Relaxed structures from a DFT study of Cr on Al's site in LaAlO3 (R-3c)

They can include metastable forms and reference structures, such as a clean host or a free molecule. Learned potentials proposed many of the starting structures, and made any amorphous part.

A periodic cell (Al31CrLa32O96, charge +2, net moment 1 μB), relaxed in HSE06:
160
Lattice="0 0 -13.0697 0 -12.3752 4.3566 -10.7172 6.1876 4.3566" pbc="T T T"
O -1.418 -0.632 -11.976
La -2.666 -4.639 -9.792
O -0.172 -4.635 -9.803
O -1.261 -2.175 -9.797
La -5.353 0.009 -9.795
O -2.835 0.006 -9.809
La -0.057 -0.026 -9.839
Al -5.358 -3.092 -8.711
O -1.434 -8.668 -7.638
La -5.353 -6.192 -7.614
O -2.498 -6.19 -7.61
La -0.002 -6.179 -7.632
O -4.1 -4.025 -7.64
O -1.413 -3.709 -7.613
O -5.181 -1.557 -7.61
La -8.038 -1.538 -7.614
La -2.688 -1.548 -7.619
O -6.779 0.611 -7.632
O -1.385 0.627 -7.642
O -9.464 0.924 -7.621
O -4.089 0.911 -7.626
O -7.851 3.081 -7.62
La -5.351 3.08 -7.635
O -9.457 5.258 -7.63
Al -0.027 -9.267 -6.555
Al -8.037 4.612 -6.556
Al -2.681 -4.635 -6.532
Al -5.355 -0.001 -6.532
Al -0.031 -0.024 -6.508
La -2.691 -7.725 -5.454
O -0.175 -7.731 -5.457
La -5.356 -3.093 -5.457
O -2.866 -3.084 -5.455
La -8.041 1.538 -5.454
O -5.536 1.559 -5.461
O -9.29 3.735 -5.452
O -1.234 -10.194 -5.438
O -3.929 -9.903 -5.443
O -5.538 -7.73 -5.444
O -9.295 -5.555 -5.445
O -3.945 -5.549 -5.436
O -6.622 -5.259 -5.43
O -1.265 -5.256 -5.427
O -8.214 -3.093 -5.447
La -0.004 -3.108 -5.436
O -6.609 -0.925 -5.429
O -1.255 -0.927 -5.444
O -9.292 -0.623 -5.438
O -3.931 -0.608 -5.435
Al -2.671 -10.827 -4.359
Al -0.003 -6.184 -4.357
Al -2.68 -1.546 -4.357
Al -10.713 3.1 -4.358
Al -5.357 3.092 -4.357
Al -5.365 -6.186 -4.348
Al -8.041 -1.551 -4.349
O -2.512 -9.287 -3.258
La -0.053 -9.229 -3.255
O -4.106 -7.109 -3.267
O -1.415 -6.832 -3.268
La -8.052 -4.649 -3.333
La -2.675 -4.644 -3.273
O -1.429 -2.484 -3.278
O -9.465 -2.183 -3.256
O -4.105 -2.165 -3.269
O -7.87 -0.011 -3.252
La -5.356 0.016 -3.277
O -2.494 -0.008 -3.258
La -0.004 0 -3.257
O -9.449 2.184 -3.279
O -4.095 2.164 -3.287
O -6.771 2.451 -3.264
La -8.033 4.575 -3.253
O -10.518 4.672 -3.279
O -6.791 -6.807 -3.246
O -10.532 -4.647 -3.244
O -5.206 -4.646 -3.226
O -6.798 -2.5 -3.239
Al -2.68 -7.734 -2.178
Al -5.329 -3.068 -2.205
Al -0.005 -3.091 -2.181
Al -8.039 1.548 -2.178
Al -2.679 1.543 -2.182
La -2.685 -10.823 -1.084
O -0.154 -10.821 -1.131
O -3.945 -8.635 -1.089
O -1.254 -8.358 -1.09
O -6.628 -8.338 -1.069
La -5.307 -6.238 -1.102
O -2.848 -6.18 -1.098
La -0.009 -6.172 -1.079
O -8.248 -6.142 -1.09
O -1.27 -4.003 -1.087
O -3.975 -3.719 -1.071
O -5.559 -1.577 -1.078
La -8.045 -1.479 -1.103
La -2.672 -1.544 -1.094
O -0.179 -1.535 -1.104
O -9.306 0.644 -1.093
O -3.947 0.616 -1.1
O -6.628 0.911 -1.078
O -8.208 3.107 -1.105
La -5.358 3.087 -1.082
O -6.691 -4.063 -1.034
O -9.26 -3.693 -1.049
Cr -8.039 -4.64 0
Al -2.688 -4.64 0.002
Al -5.364 -0.005 0.001
Al -0.002 0 -0.002
O -6.817 -5.586 1.049
O -9.386 -5.216 1.033
O -1.414 -9.918 1.079
O -5.185 -7.736 1.1
La -2.669 -7.743 1.098
O -1.43 -5.565 1.086
O -4.126 -5.273 1.082
O -7.829 -3.138 1.09
La -5.302 -3.066 1.126
O -2.525 -3.098 1.096
La -0.007 -3.101 1.082
O -9.45 -0.941 1.069
O -4.099 -0.918 1.084
O -6.787 -0.64 1.095
O -10.542 1.536 1.104
O -5.188 1.543 1.089
La -2.694 1.547 1.078
La -8.036 1.557 1.097
O -6.785 3.719 1.081
O -9.468 4.02 1.072
Al -5.332 -6.2 2.198
Al 0 -6.187 2.179
Al -8.04 -1.516 2.199
Al -2.68 -1.546 2.178
Al -5.36 3.095 2.178
O -9.279 -6.78 3.239
O -5.545 -4.632 3.244
O -9.286 -2.472 3.245
O -1.26 -11.442 3.283
O -2.862 -9.277 3.253
La -0.007 -9.275 3.258
O -6.612 -7.097 3.256
O -1.253 -7.108 3.267
O -3.926 -6.799 3.281
La -8.025 -4.63 3.333
O -3.942 -2.46 3.262
O -6.62 -2.163 3.273
O -8.226 0.014 3.263
O -6.614 2.172 3.264
O -9.298 2.484 3.275
La -8.039 4.634 3.257
Al -8.036 -7.728 4.349
Al -10.712 -3.094 4.348
Al -2.68 -7.734 4.356
Al -8.039 1.548 4.356
O -4.106 -8.359 5.446
O -7.863 -6.187 5.446
O -9.455 -4.021 5.43
O -6.782 -3.725 5.444
O -10.539 -1.55 5.443
Al -8.039 -4.64 6.535

A periodic cell (Al31CrLa32O96, charge +1, net moment 2 μB), relaxed in HSE06:
160
Lattice="0 0 -13.0697 0 -12.3752 4.3566 -10.7172 6.1876 4.3566" pbc="T T T"
O -1.416 -0.621 -11.967
O -0.191 -4.65 -9.791
La -2.675 -4.638 -9.797
O -1.264 -2.177 -9.796
La -5.355 0.007 -9.797
O -2.852 -0.001 -9.799
La -0.032 -0.023 -9.821
Al -5.36 -3.09 -8.711
Al -0.001 -3.097 -8.715
O -1.425 -8.665 -7.635
O -4.1 -8.344 -7.611
La -5.357 -6.188 -7.62
O -2.487 -6.185 -7.626
La 0.001 -6.184 -7.627
O -4.1 -4.025 -7.641
O -6.78 -3.711 -7.613
O -1.417 -3.705 -7.606
La -8.038 -1.541 -7.617
O -5.167 -1.549 -7.617
La -2.682 -1.547 -7.62
O -6.777 0.616 -7.634
O -1.405 0.624 -7.634
O -9.461 0.933 -7.607
O -4.093 0.927 -7.614
O -7.842 3.089 -7.631
La -5.354 3.086 -7.631
O -9.457 5.248 -7.645
Al -0.017 -9.274 -6.547
Al -2.68 -4.64 -6.535
Al -5.356 -0.001 -6.532
Al -0.015 -0.01 -6.523
Al -8.04 4.62 -6.549
La -2.685 -7.73 -5.45
O -3.942 -5.57 -5.459
O -1.258 -0.936 -5.458
La -8.04 1.537 -5.451
O -9.3 3.699 -5.468
O -1.238 -10.21 -5.449
O -3.93 -9.903 -5.441
O -5.544 -7.738 -5.441
O -0.182 -7.741 -5.441
O -6.621 -5.262 -5.435
O -1.263 -5.262 -5.432
O -8.223 -3.099 -5.437
La -5.358 -3.093 -5.45
O -2.873 -3.095 -5.444
La -0.004 -3.101 -5.441
O -6.616 -0.932 -5.447
O -9.299 -0.627 -5.431
O -3.935 -0.614 -5.434
O -5.544 1.547 -5.447
La -2.684 1.549 -5.442
Al -2.672 -10.828 -4.357
Al -5.359 -6.188 -4.357
Al -0.001 -6.185 -4.355
Al -2.68 -1.546 -4.357
Al -5.359 3.093 -4.358
Al -8.039 -1.552 -4.349
O -2.496 -9.279 -3.269
O -4.101 -7.111 -3.274
O -6.78 -6.805 -3.251
O -1.416 -6.813 -3.255
La -8.037 -4.652 -3.305
O -10.52 -4.643 -3.256
O -5.176 -4.638 -3.264
La -2.676 -4.641 -3.271
O -6.786 -2.486 -3.258
O -1.425 -2.478 -3.28
O -4.102 -2.156 -3.256
O -7.855 -0.003 -3.263
La -5.356 0.009 -3.272
O -2.487 0.003 -3.269
La -0.002 0.001 -3.263
O -9.452 2.176 -3.278
O -4.097 2.17 -3.282
O -6.775 2.469 -3.256
La -8.043 4.598 -3.268
O -10.522 4.656 -3.282
La -0.028 -9.248 -3.249
O -9.457 -2.172 -3.242
Al -2.68 -7.734 -2.178
Al -5.344 -3.083 -2.191
Al -0.004 -3.091 -2.181
Al -8.038 1.548 -2.178
Al -2.68 1.548 -2.178
O -0.184 -10.829 -1.093
O -3.944 -8.655 -1.102
O -6.624 -8.353 -1.077
O -1.259 -8.357 -1.083
O -8.264 -6.205 -1.098
La -5.332 -6.219 -1.107
O -2.863 -6.188 -1.088
La -0.006 -6.179 -1.083
O -6.636 -4.057 -1.097
O -1.266 -4.019 -1.099
O -9.271 -3.705 -1.056
O -3.954 -3.716 -1.079
O -5.555 -1.561 -1.075
La -8.034 -1.502 -1.089
La -2.678 -1.545 -1.093
O -0.192 -1.543 -1.097
O -9.302 0.626 -1.101
O -3.943 0.613 -1.107
O -6.625 0.92 -1.078
O -8.222 3.098 -1.094
La -5.361 3.092 -1.086
Al 0 -9.279 0.001
Cr -8.039 -4.64 0
Al -2.687 -4.64 0
Al -5.359 0.005 0.002
Al 0 -0.002 -0.002
O -1.418 -9.897 1.102
O -5.178 -7.727 1.085
La -2.675 -7.738 1.094
O -6.806 -5.575 1.056
O -1.429 -5.565 1.084
O -4.121 -5.258 1.092
O -9.441 -5.223 1.096
O -7.813 -3.074 1.098
La -5.328 -3.069 1.108
O -2.508 -3.091 1.086
La -0.005 -3.099 1.083
O -9.453 -0.927 1.077
O -4.096 -0.915 1.082
O -6.777 -0.603 1.112
O -10.533 1.548 1.09
La -2.685 1.546 1.084
La -8.037 1.558 1.095
O -5.169 1.558 1.078
O -6.778 3.722 1.075
O -9.461 4.027 1.091
Al -5.343 -6.194 2.191
Al -0.003 -6.189 2.181
Al -8.037 -1.525 2.193
Al -2.68 -1.546 2.178
O -6.62 -7.108 3.242
O -1.26 -11.443 3.284
O -2.873 -9.283 3.269
La -0.003 -9.279 3.263
O -1.26 -7.123 3.255
O -9.291 -6.794 3.258
O -3.935 -6.802 3.279
La -8.04 -4.627 3.305
O -5.557 -4.637 3.256
O -9.297 -2.475 3.251
O -3.944 -2.471 3.253
O -6.62 -2.153 3.289
O -8.235 0.007 3.274
O -6.616 2.163 3.25
O -9.3 2.48 3.278
La -8.039 4.636 3.261
Al -8.038 -7.728 4.349
Al -2.68 -7.734 4.356
Al -8.038 1.548 4.357
O -7.854 -6.181 5.437
O -9.456 -4.017 5.434
O -10.533 -1.542 5.441
Al -5.356 -9.278 6.532
Al -8.038 -4.64 6.535
O -9.297 -5.568 7.613

A periodic cell (Al31CrLa32O96, net moment 3 μB), relaxed in HSE06:
160
Lattice="0 0 -13.0697 0 -12.3752 4.3566 -10.7172 6.1876 4.3566" pbc="T T T"
O -1.43 -0.606 -11.974
O -1.229 -7.126 -9.79
La -2.669 -4.631 -9.801
O -0.179 -4.641 -9.801
O -1.25 -2.165 -9.802
La -5.358 0.004 -9.799
O -2.863 -0.002 -9.798
La -0.004 -0.002 -9.804
O -6.601 2.159 -9.793
Al -2.666 -7.74 -8.702
Al -5.362 -3.078 -8.702
Al -0.001 -3.094 -8.713
Al -2.68 1.547 -8.713
O -1.435 -8.678 -7.62
La -5.359 -6.187 -7.62
O -2.484 -6.194 -7.607
O -4.109 -4.028 -7.625
O -6.792 -3.692 -7.607
O -1.431 -3.711 -7.625
O -5.165 -1.542 -7.622
La -2.677 -1.547 -7.622
O -6.795 0.608 -7.623
O -1.442 0.614 -7.616
O -4.116 0.94 -7.624
O -7.855 3.091 -7.62
O -9.47 5.25 -7.631
Al -0.001 -9.281 -6.534
Al -8.038 -4.639 -6.533
Al -2.679 -4.642 -6.533
Al -10.715 -0.001 -6.533
Al -5.359 0 -6.534
Al -0.003 0.001 -6.535
Al -8.04 4.642 -6.536
O -3.924 -9.897 -5.451
O -9.277 -0.614 -5.453
O -1.244 -10.22 -5.444
La -8.037 -7.733 -5.444
O -5.538 -7.734 -5.444
La -2.682 -7.734 -5.444
O -0.192 -7.735 -5.444
O -3.93 -5.57 -5.444
O -6.608 -5.259 -5.446
O -1.249 -5.25 -5.438
La -10.714 -3.097 -5.442
O -8.226 -3.098 -5.436
La -5.359 -3.096 -5.444
O -2.863 -3.091 -5.449
La -0.005 -3.095 -5.442
O -6.602 -0.94 -5.444
O -1.246 -0.932 -5.442
O -3.924 -0.608 -5.446
La -8.042 1.547 -5.447
O -5.553 1.542 -5.447
La -2.677 1.545 -5.448
O -9.288 3.712 -5.444
Al -5.359 -6.188 -4.356
Al -0.001 -6.187 -4.356
Al -8.038 -1.547 -4.356
Al -2.68 -1.547 -4.356
Al -5.357 3.078 -4.366
La -5.36 -9.279 -3.268
O -2.493 -9.277 -3.276
La -0.004 -9.278 -3.27
O -4.111 -7.116 -3.266
O -6.789 -6.805 -3.268
O -1.43 -6.8 -3.263
O -10.527 -4.64 -3.268
La -8.037 -4.641 -3.268
O -5.181 -4.641 -3.268
La -2.682 -4.642 -3.268
O -6.794 -2.478 -3.261
O -1.437 -2.486 -3.266
O -9.475 -2.155 -3.268
O -4.118 -2.159 -3.276
La -10.715 0.002 -3.265
O -7.855 0.002 -3.271
La -5.36 -0.004 -3.27
O -2.492 -0.006 -3.262
O -4.108 2.143 -3.276
O -9.469 2.165 -3.267
O -6.791 2.48 -3.262
O -10.54 4.641 -3.268
La -8.05 4.631 -3.268
Al -2.68 -7.736 -2.179
Al -5.358 -3.093 -2.179
Al -0.001 -3.094 -2.178
Al -8.041 1.545 -2.177
Al -2.679 1.544 -2.179
O -0.179 -10.829 -1.087
O -3.927 -8.683 -1.105
O -1.25 -8.353 -1.089
O -6.61 -8.347 -1.087
O -8.235 -6.181 -1.105
La -5.359 -6.188 -1.092
O -2.864 -6.192 -1.085
La 0.001 -6.191 -1.09
O -6.602 -4.025 -1.085
O -1.239 -4.034 -1.09
O -9.284 -3.697 -1.092
O -3.914 -3.701 -1.107
La -8.037 -1.544 -1.09
O -5.538 -1.548 -1.087
La -2.68 -1.543 -1.091
O -0.191 -1.548 -1.088
O -9.289 0.606 -1.094
O -3.929 0.618 -1.087
O -6.609 0.927 -1.089
O -8.236 3.08 -1.077
La -5.357 3.079 -1.088
Al -0.001 -9.281 0.001
Al -8.053 -4.635 -0.01
Al -2.668 -4.631 -0.01
Al -5.359 0 0.001
Al 0 0 0
Al -8.051 4.631 0.011
La -0.002 -12.372 1.091
O -1.43 -9.9 1.089
O -5.14 -7.772 1.063
La -2.666 -7.74 1.089
O -6.843 -5.585 1.066
O -1.434 -5.572 1.096
O -9.489 -5.249 1.078
O -4.098 -5.204 1.064
O -7.856 -3.094 1.094
La -5.362 -3.079 1.089
O -2.483 -3.08 1.078
O -9.47 -0.933 1.088
O -4.11 -0.927 1.091
O -6.789 -0.618 1.088
O -10.528 1.548 1.089
La -8.039 1.543 1.092
O -5.18 1.548 1.088
La -2.682 1.544 1.091
O -6.805 3.701 1.108
O -9.48 4.034 1.091
Cr -5.359 -6.188 2.179
Al -8.039 -1.544 2.18
Al -2.678 -1.545 2.178
Al -5.361 3.093 2.18
O -1.249 -11.442 3.27
O -2.862 -9.281 3.264
O -6.621 -7.171 3.294
O -9.285 -6.803 3.262
O -3.876 -6.79 3.291
La -8.052 -4.635 3.269
O -5.578 -4.604 3.294
O -9.289 -2.475 3.269
O -3.928 -2.48 3.263
O -6.611 -2.143 3.277
O -8.227 0.006 3.263
O -9.282 2.486 3.267
Al -8.038 1.547 4.357
O -4.116 -8.35 5.443
O -7.855 -6.183 5.443
O -9.468 -4.022 5.446
O -10.539 -1.546 5.445
La -8.042 -1.545 5.449
O -9.472 0.933 5.443
La -10.714 3.095 5.443
O -9.288 -5.575 7.621

A periodic cell (Al31CrLa32O96, charge +2, net moment 1 μB), relaxed in DD-r2SCAN (22.6% exact exchange):
160
Lattice="0 0 -13.0462 0 -12.3347 4.3487 -10.6821 6.1673 4.3487" pbc="T T T"
O -1.394 -0.667 -11.955
O -1.271 -7.047 -9.783
La -2.658 -4.626 -9.774
O -0.134 -4.616 -9.79
O -1.277 -2.195 -9.774
La -5.338 0.009 -9.776
O -2.791 0.008 -9.795
La -0.056 -0.027 -9.82
Al -5.341 -3.082 -8.694
O -1.408 -8.607 -7.626
La -5.335 -6.173 -7.599
O -2.53 -6.173 -7.592
La -0.005 -6.16 -7.617
O -4.067 -3.98 -7.627
O -1.389 -3.734 -7.601
O -5.203 -1.555 -7.592
La -8.012 -1.534 -7.599
La -2.681 -1.545 -7.606
O -6.736 0.641 -7.62
O -1.36 0.656 -7.631
O -9.412 0.881 -7.607
O -4.055 0.871 -7.61
O -7.867 3.068 -7.601
La -5.336 3.07 -7.619
O -9.406 5.273 -7.618
Al -0.028 -9.237 -6.543
Al -2.672 -4.621 -6.519
Al -5.338 -0.002 -6.519
Al -0.032 -0.023 -6.496
Al -8.012 4.596 -6.543
O -5.479 1.555 -5.452
O -1.253 -10.125 -5.429
O -3.938 -9.902 -5.428
O -5.481 -7.701 -5.438
La -2.683 -7.701 -5.442
O -0.136 -7.704 -5.449
O -9.285 -5.501 -5.433
O -3.953 -5.495 -5.424
O -6.621 -5.274 -5.417
O -1.28 -5.271 -5.415
O -8.15 -3.081 -5.44
La -5.338 -3.083 -5.445
O -2.816 -3.072 -5.448
La -0.005 -3.097 -5.427
O -6.609 -0.886 -5.419
O -1.273 -0.885 -5.433
O -9.284 -0.653 -5.423
O -3.941 -0.641 -5.421
La -8.015 1.531 -5.441
La -2.678 1.544 -5.43
O -9.281 3.76 -5.439
Al -2.663 -10.792 -4.35
Al -5.348 -6.167 -4.34
Al -0.003 -6.165 -4.348
Al -8.015 -1.547 -4.341
Al -2.672 -1.542 -4.348
Al -10.678 3.089 -4.349
Al -5.34 3.081 -4.348
O -4.072 -7.056 -3.264
O -1.392 -6.845 -3.261
La -8.026 -4.634 -3.326
La -2.666 -4.628 -3.266
O -1.403 -2.443 -3.275
O -4.07 -2.199 -3.263
La -5.338 0.013 -3.269
La -0.005 -0.001 -3.25
O -9.399 2.205 -3.274
O -4.063 2.188 -3.28
O -6.732 2.41 -3.259
O -10.521 4.652 -3.266
O -2.539 -9.26 -3.248
La -0.053 -9.201 -3.247
O -6.749 -6.824 -3.241
O -10.537 -4.635 -3.235
O -5.229 -4.635 -3.215
O -6.755 -2.461 -3.236
O -9.413 -2.214 -3.249
O -7.881 -0.014 -3.242
O -2.527 -0.011 -3.247
La -8.005 4.559 -3.246
Al -2.672 -7.709 -2.173
Al -5.312 -3.061 -2.2
Al -0.005 -3.082 -2.176
Al -8.013 1.542 -2.173
Al -2.671 1.537 -2.176
O -0.114 -10.784 -1.131
O -3.951 -8.573 -1.085
O -1.272 -8.362 -1.083
O -6.625 -8.344 -1.065
La -5.29 -6.217 -1.1
O -2.804 -6.159 -1.099
La -0.008 -6.153 -1.077
O -8.177 -6.123 -1.089
O -1.289 -3.955 -1.085
O -3.983 -3.74 -1.065
O -5.505 -1.568 -1.081
La -8.021 -1.476 -1.101
La -2.662 -1.539 -1.089
O -0.14 -1.529 -1.103
O -9.294 0.674 -1.088
O -3.954 0.651 -1.094
O -6.626 0.879 -1.072
O -8.144 3.097 -1.104
La -5.339 3.077 -1.079
O -6.687 -4.011 -1.029
O -9.254 -3.718 -1.045
Cr -8.013 -4.625 0.001
Al -2.68 -4.626 0.003
Al -5.347 -0.006 0.003
Al -0.003 -0.001 -0.001
O -6.772 -5.533 1.047
O -9.339 -5.24 1.032
O -1.39 -9.924 1.077
O -5.208 -7.714 1.103
La -2.66 -7.718 1.095
O -1.405 -5.516 1.081
O -4.091 -5.293 1.082
O -7.848 -3.128 1.091
La -5.287 -3.057 1.125
O -2.553 -3.092 1.1
La -0.006 -3.093 1.081
O -9.401 -0.907 1.067
O -4.067 -0.888 1.079
O -6.745 -0.676 1.093
O -10.546 1.529 1.105
O -5.21 1.533 1.095
La -2.685 1.543 1.079
La -8.011 1.553 1.095
O -6.741 3.737 1.076
O -9.416 3.969 1.072
Al -5.316 -6.181 2.196
Al -0.001 -6.167 2.176
Al -8.014 -1.512 2.196
Al -2.672 -1.542 2.175
Al -5.343 3.084 2.175
O -2.813 -9.245 3.245
O -9.27 -6.79 3.238
O -5.489 -4.615 3.237
O -9.277 -2.427 3.244
O -1.276 -11.438 3.28
La -0.008 -9.246 3.253
O -6.612 -7.037 3.251
O -3.936 -6.811 3.28
La -8 -4.617 3.328
O -3.949 -2.416 3.259
O -6.62 -2.189 3.271
O -8.159 0.016 3.254
O -6.614 2.203 3.261
O -9.29 2.443 3.273
La -8.013 4.618 3.252
Al -8.01 -7.704 4.343
Al -2.672 -7.709 4.35
Al -10.678 -3.084 4.342
Al -8.013 1.542 4.35
O -4.072 -8.371 5.437
O -7.876 -6.17 5.442
O -9.404 -3.977 5.419
O -6.74 -3.75 5.435
O -10.544 -1.549 5.44
Al -8.013 -4.625 6.524

A periodic cell (Al31CrLa32O96, charge +1, net moment 2 μB), relaxed in DD-r2SCAN (22.6% exact exchange):
160
Lattice="0 0 -13.0462 0 -12.3347 4.3487 -10.6821 6.1673 4.3487" pbc="T T T"
O -1.393 -0.652 -11.943
La -2.667 -4.625 -9.779
O -0.156 -4.634 -9.775
O -1.279 -2.199 -9.774
La -5.339 0.007 -9.778
O -2.809 -0.001 -9.782
La -0.031 -0.024 -9.802
Al -5.343 -3.081 -8.694
Al -0.001 -3.087 -8.698
O -1.4 -8.605 -7.623
O -4.066 -8.352 -7.595
La -5.34 -6.169 -7.605
O -2.516 -6.166 -7.61
La -0.002 -6.165 -7.612
O -4.067 -3.98 -7.627
O -6.739 -3.733 -7.597
O -1.393 -3.727 -7.591
La -8.012 -1.536 -7.602
O -5.187 -1.545 -7.602
La -2.675 -1.543 -7.606
O -6.735 0.646 -7.621
O -1.381 0.652 -7.622
O -9.41 0.895 -7.591
O -4.06 0.89 -7.597
O -7.854 3.077 -7.615
La -5.338 3.075 -7.615
O -9.407 5.263 -7.632
Al -0.018 -9.243 -6.535
Al -2.672 -4.625 -6.522
Al -5.339 -0.002 -6.52
Al -0.016 -0.01 -6.51
Al -8.014 4.604 -6.537
O -9.29 3.719 -5.458
O -1.256 -10.145 -5.441
O -3.939 -9.902 -5.426
O -5.491 -7.712 -5.432
La -2.677 -7.705 -5.438
O -0.146 -7.715 -5.431
O -3.95 -5.519 -5.448
O -6.62 -5.277 -5.422
O -1.278 -5.277 -5.42
O -8.162 -3.089 -5.428
La -5.341 -3.083 -5.439
O -2.827 -3.085 -5.434
La -0.005 -3.09 -5.431
O -6.615 -0.897 -5.439
O -1.276 -0.899 -5.448
O -9.289 -0.657 -5.418
O -3.944 -0.646 -5.42
La -8.014 1.532 -5.44
O -5.49 1.541 -5.436
La -2.676 1.542 -5.431
Al -2.664 -10.793 -4.348
Al -5.342 -6.169 -4.349
Al -0.002 -6.165 -4.346
Al -8.013 -1.547 -4.34
Al -2.672 -1.542 -4.348
Al -5.342 3.082 -4.349
O -2.522 -9.25 -3.261
O -4.067 -7.057 -3.27
La -8.012 -4.638 -3.299
O -5.196 -4.625 -3.256
La -2.668 -4.626 -3.264
O -6.743 -2.446 -3.255
O -1.4 -2.437 -3.275
O -7.865 -0.004 -3.255
La -5.339 0.007 -3.264
O -2.516 0.001 -3.261
La -0.003 -0.001 -3.256
O -9.403 2.198 -3.273
O -4.065 2.194 -3.276
O -10.523 4.638 -3.272
La -8.016 4.582 -3.26
La -0.029 -9.22 -3.242
O -6.738 -6.817 -3.245
O -1.393 -6.823 -3.246
O -10.522 -4.629 -3.249
O -9.406 -2.199 -3.233
O -4.068 -2.184 -3.247
O -6.735 2.43 -3.247
Al -2.672 -7.709 -2.173
Al -5.327 -3.073 -2.186
Al -0.005 -3.082 -2.176
Al -8.013 1.542 -2.173
Al -2.672 1.542 -2.173
O -0.147 -10.793 -1.091
O -3.951 -8.596 -1.1
O -6.622 -8.36 -1.073
O -1.276 -8.361 -1.077
O -8.196 -6.187 -1.097
La -5.315 -6.198 -1.104
O -2.821 -6.168 -1.086
La -0.006 -6.159 -1.08
O -6.633 -4.006 -1.093
O -1.284 -3.974 -1.098
O -9.265 -3.727 -1.052
O -3.963 -3.736 -1.073
O -5.502 -1.554 -1.074
La -8.009 -1.499 -1.087
La -2.669 -1.541 -1.089
O -0.157 -1.539 -1.093
O -3.951 0.643 -1.104
O -9.291 0.654 -1.099
O -6.623 0.886 -1.073
O -8.16 3.087 -1.091
La -5.342 3.081 -1.083
Al -0.001 -9.249 0.002
Cr -8.013 -4.625 0.001
Al -2.679 -4.625 0.001
Al -5.342 0.004 0.003
Al -0.001 -0.003 -0.001
O -1.394 -9.899 1.102
O -5.197 -7.703 1.085
La -2.667 -7.713 1.092
O -6.761 -5.524 1.055
O -1.405 -5.516 1.08
O -4.088 -5.273 1.095
O -9.392 -5.245 1.095
O -7.83 -3.064 1.099
La -5.313 -3.06 1.107
O -2.534 -3.083 1.086
La -0.005 -3.09 1.083
O -9.404 -0.891 1.075
O -4.064 -0.884 1.079
O -6.736 -0.635 1.111
O -10.535 1.543 1.089
La -2.677 1.541 1.084
La -8.012 1.552 1.093
O -5.188 1.55 1.08
O -6.736 3.741 1.071
O -9.41 3.981 1.092
Al -5.326 -6.175 2.188
Al -0.004 -6.169 2.178
Al -8.011 -1.52 2.19
Al -2.672 -1.542 2.175
O -6.62 -7.052 3.236
O -1.277 -7.066 3.249
O -9.287 -2.434 3.247
O -3.95 -2.432 3.248
O -6.616 2.189 3.245
O -1.276 -11.439 3.281
O -2.827 -9.253 3.263
La -0.004 -9.249 3.258
O -9.282 -6.805 3.257
O -3.944 -6.813 3.277
La -8.014 -4.613 3.301
O -5.504 -4.622 3.251
O -6.618 -2.179 3.285
O -8.171 0.006 3.269
O -9.291 2.438 3.275
La -8.013 4.62 3.256
Al -8.013 -7.704 4.343
Al -2.672 -7.709 4.35
Al -8.013 1.542 4.35
O -7.864 -6.162 5.43
O -9.406 -3.973 5.424
O -10.535 -1.539 5.435
Al -5.339 -9.249 6.522
Al -8.013 -4.625 6.524
O -9.287 -5.518 7.599
